Simulation summary

Within DFT-PBEsol, BaGe5 (space group P6/mmm) (remark: without LO-TO splitting) is found to have a highest zone-center phonon frequency of 211 cm-1.

trigonal Sc4SrCaO8 (space group P-31m) was studied in MACE-MPA-0 (machine-learned potential) (remark: without LO-TO splitting), where its highest zone-center phonon frequency equals 800 cm-1.

Within DFT-r2SCAN, tetragonal Sn2Zn2Y (space group P4/nmm) (remark: without LO-TO splitting) is found to have a highest zone-center phonon frequency of 228 cm-1.

Within DFT-r2SCAN, cubic Pb3Y (space group Pm-3m) (remark: without LO-TO splitting) is found to have a highest zone-center phonon frequency of 119 cm-1.

Cd2SO4 (space group P2/c) was studied in MACE-MPA-0+D3(BJ) (machine-learned potential) (remark: doubtful; without LO-TO splitting), where its highest zone-center phonon frequency equals 1079 cm-1.

Within DFT-PBEsol, triclinic Ag6Au2Mn (space group P-1) (remark: without LO-TO splitting) is found to have a highest zone-center phonon frequency of 180 cm-1.

monoclinic Cd2Si2Sb3P (space group C2) was studied in PET-MAD-S 1.6 (machine-learned potential) (remark: without LO-TO splitting), where its highest zone-center phonon frequency equals 431 cm-1.

Within DFT-HSE06, Ga5Te6 (space group C2/m) (remark: without LO-TO splitting) is found to have a highest zone-center phonon frequency of 179 cm-1.

Within MACE-MPA-0 (machine-learned potential), NpS2 (space group P4/nmm) (remark: without LO-TO splitting) is found to have a highest zone-center phonon frequency of 306 cm-1.

A freestanding sheet of SnGeS2Se2 was studied in DFT-PBEsol (remark: without LO-TO splitting), where its highest zone-center phonon frequency equals 347 cm-1.

Within MACE-MPA-0 (machine-learned potential), orthorhombic Co13Ir3 (space group Cmm2) (remark: without LO-TO splitting) is found to have a highest zone-center phonon frequency of 243 cm-1.

Within PET-OMat-S (machine-learned potential), Cu2HfZr2S8 (space group C2/m) (remark: without LO-TO splitting) is found to have a highest zone-center phonon frequency of 357 cm-1.

rhombohedral Ga5In2PSb6 (space group R3m) was studied in PET-OMAD-S (machine-learned potential) (remark: without LO-TO splitting), where its highest zone-center phonon frequency equals 332 cm-1.

Within MACE-MPA-0 (machine-learned potential), tetragonal Ni2Pt2Co3Ru3 (space group P4mm) (remark: without LO-TO splitting) is found to have a highest zone-center phonon frequency of 226 cm-1.

monoclinic In5P3As2 (space group C2) was studied in PET-OMat-S (machine-learned potential) (remark: without LO-TO splitting), where its highest zone-center phonon frequency equals 311 cm-1.

monoclinic IrMn2O4 (space group P2/m) was studied in SevenNet-0 (machine-learned potential) (remark: without LO-TO splitting), where its highest zone-center phonon frequency equals 508 cm-1.

Within DFT-PBEsol, tetragonal AuPd5P (space group P4/mmm) (remark: without LO-TO splitting) is found to have a highest zone-center phonon frequency of 338 cm-1.

Within PET-OMat-S+D3(BJ) (machine-learned potential), C4H12F4O2Se2Sn2 (space group P-1) (at 2 GPa) (remark: without LO-TO splitting) is found to have a highest zone-center phonon frequency of 3122 cm-1.

Within rVV10, monoclinic C4H10N2S4 (space group P21/c) (at p = 2 GPa) (remark: without LO-TO splitting) is found to have a highest zone-center phonon frequency of 3287 cm-1.

Within MACE-MPA-0 (machine-learned potential), cubic Ca3GeO5 (space group P-43m) (remark: without LO-TO splitting) is found to have a highest zone-center phonon frequency of 718 cm-1.

Within PET-OMAD-S (machine-learned potential), tetragonal ZnGeTe2 (space group P4/mmm) (remark: without LO-TO splitting) is found to have a highest zone-center phonon frequency of 121 cm-1.

rhombohedral Mg3Pb2S4Se (space group R3m) was studied in PET-MAD-S 1.6 (machine-learned potential) (remark: without LO-TO splitting), where its highest zone-center phonon frequency equals 362 cm-1.

Within DFT-PBEsol, CaCuOS (space group P63mc) (remark: without LO-TO splitting) is found to have a highest zone-center phonon frequency of 480 cm-1.

Within DFT-PBEsol, hexagonal GaInLa4N2 (space group P-6m2) (remark: without LO-TO splitting) is found to have a highest zone-center phonon frequency of 301 cm-1.

Within PET-MAD-S 1.6 (machine-learned potential), tetragonal Zn3Ir4Si (space group I4/mmm) (remark: without LO-TO splitting) is found to have a highest zone-center phonon frequency of 310 cm-1.

Within SevenNet-0 (machine-learned potential), tetragonal BiPd12Y2P (space group I4/mmm) (remark: without LO-TO splitting) is found to have a highest zone-center phonon frequency of 235 cm-1.

Within DFT (LDA), Co4Zn3Sn (space group I4/mmm) (remark: without LO-TO splitting) is found to have a highest zone-center phonon frequency of 274 cm-1.

Within DFT-PBEsol, hexagonal Ni7Ta (space group P-6m2) (remark: without LO-TO splitting) is found to have a highest zone-center phonon frequency of 294 cm-1.

monoclinic C22H14N2 (space group P21/c) was studied in PET-MAD-S 1.6+D3(BJ) (machine-learned potential) (remark: without LO-TO splitting), where its highest zone-center phonon frequency equals 3569 cm-1.

Within DFT-HSE06, InAlAs2 (space group P3m1) (remark: without LO-TO splitting) is found to have a highest zone-center phonon frequency of 352 cm-1.

Within SevenNet-0 (machine-learned potential), tetragonal PdAg9 (space group P4/m) (remark: without LO-TO splitting) is found to have a highest zone-center phonon frequency of 155 cm-1.

CsNa2Cl3 (space group P-3m1) was studied in DFT-PBEsol (remark: without LO-TO splitting), where its highest zone-center phonon frequency equals 211 cm-1.